DFT results

Experiment gives AlF3 (R-3c) a formation enthalpy of -1504 kJ/mol, or -3.897 eV/atom (298 K). ReO3-type aluminum fluoride was studied in r2SCAN+rVV10, where its formation energy equals -3.89 eV per atom.

PbNd3O6 [R-3] was studied in HSE06 hybrid DFT, where its formation energy equals -2.81 eV per atom.

NbSe5 [Cmcm] was studied in vdW-DF3-opt2, where its formation energy equals -0.43 eV per atom.

Within r2SCAN meta-GGA, BiRhS [P213] is found to have a formation energy of -0.49 eV per atom.

Within r2SCAN meta-GGA, Sc3ZnC [Imma] is found to have a formation energy of -0.53 eV per atom.

Ti4BN3 [Cmcm] was studied in r2SCAN meta-GGA, where its formation energy equals -1.68 eV per atom.

Y2BeAlBO7 [P21] was studied in r2SCAN meta-GGA, where its formation energy equals -3.42 eV per atom.

K2PtC2 [P-3m1] was studied in rev-vdW-DF2, where its formation energy equals -0.10 eV per atom.